Calculated properties

r²SCAN gives neutral Te on the S site (next to 1 Nb and 2 Re) in ReNbS2Te2 [Imm2] (36-atom cell) an average outward breathing displacement of the defect's nearest neighbours of 0.035 Å and a maximum host-atom displacement of 0.080 Å.
PBEsol predicts that ZnNiY2 [Fm-3m] has an electronic density of states near the Fermi level (within about 0.4 eV) of 0.687 states/eV per atom, a polycrystalline shear modulus in the Voigt-Reuss-Hill approximation of 36.86 GPa, a Young's modulus E in the Hill approximation of 95.87 GPa, an elastic tensor component C11 of 129.5 GPa, an elastic tensor component C12 of 55.39 GPa and an elastic tensor component C44 of 36.71 GPa.
PBEsol predicts that a neutral vacant Sr site (site 2 of 2) in Sr2KRbI6 [R3] (30-atom cell) has an average outward breathing displacement of the defect's nearest neighbours of -0.087 Å and a maximum host-atom displacement of 1.299 Å.
HSE06 gives a (010)-oriented TlHClBr surface [Cm] (12.5 Å film) (remark: doubtful: it includes the strain energy of another functional's geometry) a specific surface energy of 0.05 J/m².